DFT results

[DFT-LDA] In2AlP2As (P-3m1): volume = 19.2 Å³ per atom
[MACE-MPA-0 (machine-learned potential)] Ir3NiSi8 (Pmmm) (remark: without LO-TO splitting): top optical phonon = 363 cm⁻¹